DFT results

Within SevenNet-0+D3(BJ) (machine-learned potential), MgSiN2 (space group R-3m) is found to have a total-energy difference E − E_Pna21 of 202.5 meV atom⁻¹.

Within PBE+D3(BJ), α-cristobalite silicon(IV) oxide is found to have a total-energy difference E − E_Pna21 of -1.83 meV atom⁻¹.

Within PBEsol, zinc germanium dinitride (space group P3m1) is found to have a total-energy difference E − E_Pna21 of 199.7 meV atom⁻¹.